Q: What does DFT-HSE06 give for a Ru interstitial defect (Ru<sub>i</sub>) in cubic gallium aluminum arsenide Ga<sub>7</sub>AlAs<sub>8</sub> [F-43m, #216] (ordered phase of the alloy)?
A: The nearest-neighbor Ru-Ga distance (charge state +2) is 2.58 Å and the nearest-neighbor Ru-Al distance (charge state +1) is 2.56 Å.